Calculated properties

BaGeS$_3$ (space group P2$_1$/c, monoclinic) by r²SCAN+rVV10 => net spin moment 0.0 Bohr magnetons per atom
Na4GeO3 (space group Cc) by r2SCAN => net spin moment 0.0 Bohr magnetons per atom
Ta$_3$I$_6$Br (space group I4/m, tetragonal) by r²SCAN+rVV10 => net spin moment 0.0 Bohr magnetons per atom
YSbTe (space group P4/nmm, tetragonal) by PBE => net spin moment 0.0 Bohr magnetons per atom
LiAlSbI7 (space group P21) by r²SCAN+rVV10 => net spin moment 0.0 Bohr magnetons per atom
CdRuSc$_2$ (space group P4/mmm, tetragonal) by r2SCAN => net spin moment 0.0 Bohr magnetons per atom
Co$_2$FeTi (space group P4/mmm, tetragonal) by r2SCAN => net spin moment 1.4 Bohr magnetons per atom
NaOH (space group Fddd, orthorhombic) by PBE => net spin moment 0.0 Bohr magnetons per atom
SnRb$_2$O$_3$ (space group Cmcm, orthorhombic) by r²SCANh => net spin moment 0.0 Bohr magnetons per atom
ZrMnGeH (space group P4/nmm) by r2SCAN => net spin moment 0.6 Bohr magnetons per atom
Cu$_2$Rb$_6$F$_9$ (space group Cm, monoclinic) by PBE => net spin moment 0.1 Bohr magnetons per atom
Ru$_3$NdB$_2$ (space group P6/mmm, hexagonal) by r2SCAN (remark: 4f moments left out) => net spin moment 0.0 Bohr magnetons per atom
Cu2Si2PN5 (space group Cmc21) by r2SCAN => net spin moment 0.0 Bohr magnetons per atom
Mn$_2$NbC$_8$N$_8$ (space group P422, tetragonal) by r2SCAN => net spin moment 0.5 Bohr magnetons per atom
Pt$_2$GdSi$_2$ (space group I4/mmm, tetragonal) by r2SCAN => net spin moment 0.0 Bohr magnetons per atom
NpCl$_4$ (space group I4$_1$/amd, tetragonal) by r²SCAN+rVV10 => net spin moment 0.6 Bohr magnetons per atom
colquiriite-type FeCaLiF$_6$ by r²SCAN+U (remark: the magnetic order is undecided) => net spin moment 0.0 Bohr magnetons per atom
Fe$_2$Li$_3$O$_6$ (space group Fdd2, orthorhombic) by r²SCAN+U => net spin moment 0.0 Bohr magnetons per atom
RbHgF4 (space group I41/amd) by r2SCAN => net spin moment 0.0 Bohr magnetons per atom
SnPtS (space group Pca2$_1$, orthorhombic) by vdW-DF3-opt2 => net spin moment 0.0 Bohr magnetons per atom
Pt$_2$Ca$_2$Na (space group Immm, orthorhombic) by r2SCAN => net spin moment 0.0 Bohr magnetons per atom
ordered Rb$_{0.5}$Li$_{0.5}$Au$_2$ (space group Cmmm, orthorhombic) by r2SCAN => net spin moment 0.0 Bohr magnetons per atom
NbAcBa$_2$O$_6$ (space group R$\bar{3}$, rhombohedral) by r2SCAN => net spin moment 0.0 Bohr magnetons per atom
Ba$_2$Ge (space group Fm$\bar{3}$m, cubic) by PBE => net spin moment 0.0 Bohr magnetons per atom
Fe$_5$LiO$_8$ (space group R3m, rhombohedral) by r²SCAN+U => net spin moment 0.7 Bohr magnetons per atom; vs expt.: Li0.5Fe2.5O4 (alloy, spinel): saturation moment per atom 0.371 μB (0 K)
CsHoSe2 (space group P63/mmc) by PBE (remark: 4f moments left out) => net spin moment 0.0 Bohr magnetons per atom
BeTaGe (space group P6$_3$/mmc, hexagonal) by r2SCAN => net spin moment 0.0 Bohr magnetons per atom
Rh$_2$ZrSi$_2$ (space group I4/mmm, tetragonal) by r2SCAN => net spin moment 0.0 Bohr magnetons per atom
emplectite CuBiS$_2$ by r²SCAN+D4 => net spin moment 0.0 Bohr magnetons per atom
BePb$_2$F$_6$ (space group P$\bar{3}$m1, trigonal) by HSE06 => net spin moment 0.0 Bohr magnetons per atom
IrLaPH (space group P4/nmm, tetragonal) by r2SCAN => net spin moment 0.0 Bohr magnetons per atom
Cr$_2$MgO$_7$ (space group I4$_1$, tetragonal) by PBE => net spin moment 0.0 Bohr magnetons per atom